{"compound": "BiBrCaO2", "space_group": "P2_1/m", "method": "vdW-DF3-opt2", "magnetic moment per atom [μB per atom]": 0.00}